Simulation summary

formula & symmetry & theory & remark & heat of formation [eV per atom] \\
\hline
ordered Ge$_{1.5}$Sn$_{1.5}$C & R3m & PBEsol & - & 0.44 \\
Zn2SSe & Cm & HSE06 & - & -0.91 \\
ZrAu2 & I4/mmm & RPA@r2SCAN & - & -0.59 \\
Ga$_2$Al$_2$N$_3$As & Cm & PBEsol & - & -0.51 \\
MgHg$_2$Zn$_2$Se$_5$ & I-4m2 & rVV10 & - & -0.56 \\
LaAu$_2$ZnSi$_2$ & P-3m1 & HSE06 & - & -0.48 \\
TaRu3 & I4/mmm & rev-vdW-DF2 & doubtful: it includes the strain energy of another functional's geometry & -0.14 \\
Mg$_6$S$_2$Te$_3$Se & P1 & HSE06 & - & -1.24 \\
HfZrPtTeS$_5$ & Cm & PET-OMAD-S (machine-learned potential) & doubtful: it includes the strain energy of another functional's geometry & -1.07 \\
RbNa$_2$CuS$_2$ & I4/mmm & optB88-vdW & - & -1.05 \\
Zr$_4$PtCu & Cmmm & r²SCAN & - & -0.46 \\
TaNi$_2$In & Fm-3m & LDA & - & -0.23 \\
Sn$_2$GeSiO$_8$ & C2/m & PBEsol & - & -1.91 \\
WRuCoPt & Pmmm & r2SCAN+rVV10 & doubtful: it includes the strain energy of another functional's geometry & -0.08 \\
CuGe$_2$P$_3$ & Imm2 & r²SCAN & - & -0.13 \\
Ca$_4$MgTe$_2$S$_3$ & Imm2 & LDA & - & -1.85 \\